DFT results

compound; case; method; remark; result
isolated neutral S–In diatomic system; lowest-energy electronic solution found, vs. two non-interacting atoms; scalar-relativistic MP2; not checked against measurements; "pair potential V(r) at r = 1.3 Å 31.98 eV; pair potential V(r) at r = 1.4 Å 20.07 eV; pair potential V(r) at r = 1.5 Å 11.86 eV; pair potential V(r) at r = 1.6 Å 6.227 eV; pair potential V(r) at r = 1.8 Å -0.038 eV; pair potential V(r) at r = 2 Å -2.512 eV"
amorphous SiO2 with 4.1 OH per nm²; "reaction O-H* + RuO4 → O-RuO3(OH)* at a full inhibitor layer of acetic acid (bound by AcOH + OH* → C2H3O2* + H2O; 3.4 per nm²), less one molecule per cell,, 1.45 nm² cell, gas at 10 Pa"; transition-state theory on rev-vdW-DF2//r²SCAN+rVV10; "not checked against measurements; one patch of a glass that a learned potential made; the slab has a lower form; with estimated vibrations"; log10 of the rate constant from the adsorbed state in s⁻¹ at 250 °C 0.4
gas-phase dissociative ionization e⁻ + InBr3(NCMe) → InBr3⁺ + MeCN + 2 e⁻; NCMe: acetonitrile; PBE0-D3(BJ)//ωB97X-D3(BJ); not checked against measurements; thermodynamic threshold energy at 0 K 10.85 eV
gas-phase reaction GeHI3 → GeHI2 + I; -; CCSD(T)//PBE0-D3(BJ); -; reaction enthalpy for bond cleavage at 298 K 246.6 kJ mol⁻¹